Computed values

Formula  Space group  Case  Functional  Remark  Formation energy [eV]
tetragonal antiperovskite Li2HOCl  -  neutral lithium vacancy, 40-atom cell, μi = μi(pure element)  DFT (LDA)  doubtful: it includes the strain energy of another functional's geometry  4.95
rhombohedral Ba2ScBiO6  R-3  neutral barium vacancy, 30-atom cell, μi = μi(pure element)  DFT (LDA)  doubtful: it includes the strain energy of another functional's geometry  10.31